DFT (PBEsol) predicts that the V-Pt-Ga compound VPtGa in F-43m, no. 216 (remark: doubtful: the gap is so narrow that the bands may be inverted) has a directionally averaged hole effective mass (harmonic mean) of 0.341 mₑ.
DFT (PBEsol) predicts that BaSiP2O8 in C2/m (remark: doubtful) has a directionally averaged hole effective mass (harmonic mean) of 2.110 mₑ.
DFT (PBEsol) predicts that BaSn2F6 (barium tin fluoride) in Immm, no. 71 (remark: doubtful) has a directionally averaged hole effective mass (harmonic mean) of 2.038 mₑ.
r2SCAN meta-GGA gives HgZn3Se2Te2 in Pm a directionally averaged hole effective mass (harmonic mean) of 0.169 mₑ.
DFT (PBEsol) predicts that Y2ScAg3O6 (yttrium scandium silver oxide) in C2/m, no. 12 (remark: doubtful) has a directionally averaged hole effective mass (harmonic mean) of 0.717 mₑ.
AM05 gives RbLiMgO2 (rubidium lithium magnesium oxide) in C2/m, no. 12 (remark: doubtful) a directionally averaged hole effective mass (harmonic mean) of 3.206 mₑ.
r2SCAN+D3(BJ) gives GeGaAsTe in P3m1 (remark: doubtful: the gap is so narrow that the bands may be inverted) a directionally averaged hole effective mass (harmonic mean) of 0.174 mₑ.
r2SCAN meta-GGA gives BaScGaTe4 (barium scandium gallium telluride) in P-42m, no. 111 a directionally averaged hole effective mass (harmonic mean) of 0.619 mₑ.